{"formula": "ZnIn₂CrO₆", "sg": "P1", "xc": "r2SCAN+U", "other spins edge below the valence band top [eV]": 0.45, "other spins edge above the conduction band bottom [eV]": 1.60}
{"formula": "FeBr₂·4H₂O", "sg": "P2₁/c", "xc": "r2SCAN+U+rVV10", "other spins edge below the valence band top [eV]": 0.81, "other spins edge above the conduction band bottom [eV]": 0.00}